First-principles data

GeH3Cl in Cmc21, at 1 GPa | GLLB-SC (remark: doubtful) | hole effective mass m<sub>h</sub>* harmonically averaged over directions: 1.462 m_e